crystal  symmetry  case  expt.  functional  remark  result
(100) Co3Ag surface  I4/mmm  5.5 Å thick film  -  PBE  -  magnetic moment 1.4 μB/atom
(11-20) InGaBi2 surface  R-3m  6.4 Å thick film  -  PBE  doubtful  density of states within about 0.2 eV of the Fermi level 0.549 states/eV per atom
ZrSeTe  P3m1  neutral v_Te, 27 atoms per supercell  -  revTPSS  -  density of states within about 0.4 eV of the Fermi level 0.367 states/eV per atom
SrIn2  P63/mmc  (10-10) surface, 8.7 Å film  -  RPBE+D3  doubtful: it includes the strain energy of another functional's geometry  surface energy 1.0 J/m2
(110) B2 AuMg surface  Pm-3m  13.8 Å thick film  -  PBEsol  -  work function 4.2 eV
BPC2  -  film with its surfaces parallel to the (110) planes, ~11 Å thick ({112} of the parent tetragonal lattice)  -  PBEsol+D3  -  ionization potential 5.1 eV
CsCl-type CsH  Pm-3m  (110) surface, 21.8 Å film  CsH (Fm-3m): band gap = 4.4 eV (at zero pressure)  HSE06  -  calculated band gap 2.7 eV
Be2YN2Br  P-6m2  neutral v_N, 24-site supercell, all Δμ = 0 relative to the elemental phases  -  PBEsol  doubtful: it includes the strain energy of another functional's geometry  formation energy 2.9 eV
WO2  P63/mmc  -  -  PBE  -  calculated smallest direct gap 1.575 eV
1T-SnSe2  P-3m1  ultrathin sheet, 4L  SnSe2 (P-3m1): electron affinity = 5.18 eV (n-type)  LDA  -  electron affinity 5.5 eV
cobalt pentlandite (Co9S8)  -  Ga_Co (6-fold site), 1/18 substitution  -  PBEsol  -  substitution energy 2.0 eV
(001) YB12 surface  Fm-3m  11.2 Å thick film  YB12 (Fm-3m): work function = 4.59 eV (298 K)  LDA  -  work function 5.6 eV
Li6VBr8  Fm-3m  -  -  r2SCAN  -  volume 22 Å³/atom
(110) LuTiN2 surface  P4/mmm  4.5 Å thick film  -  PBEsol  -  work function 2.2 eV
CoPd  -  film with its surfaces parallel to the (11-20) planes, ≈8 Å thick, Pd → Cu substitution at the outermost Pd sites  -  PBEsol  -  mean distance to the nearest neighbour 2.377 Å; height between the outermost atoms 6.458 Å; distance from a replaced site to the nearest atom of the rest of the film 2.470 Å
β-MoSi2  P6222  -  a = 4.596, c = 6.55 Å (β, CrSi2 type)  PBEsol  -  lattice constant a 4.574 Å; lattice constant c 6.567 Å